Calculated properties

AuBa$_2$P (11$\bar{2}$0) (space group R3m), 11.4 Å film / SevenNet-0 (machine-learned potential) / specific surface energy: 0.40 J/m^2
AlCdLa$_3$S$_7$ (space group P6$_3$), neutral Cd antisite on the La site (Cd$_{La}$), 24-atom cell / HSE06 (remark: doubtful: the run may have ended in a false, metastable or unconverged electronic or spin state) / computed largest E$_g$ near the Fermi energy: 2.855 eV
MgRhZnZr (space group F$\bar{4}$3m) / MACE-MPA-0 (machine-learned potential) / shear modulus (VRH average): 43.98 GPa / Young's modulus E in the Hill approximation: 115.7 GPa / elastic stiffness coefficient c$_{11}$: 137.1 GPa / elastic stiffness coefficient c$_{12}$: 87.73 GPa / elastic stiffness coefficient c$_{44}$: 64.72 GPa / ν$_{VRH}$: 0.315
LaSF (space group P-6m2), Se substituting for F, 1 in 18 / WC / total spin moment per cell: 1 μB / maximum atom-resolved spin moment: 0.335 μB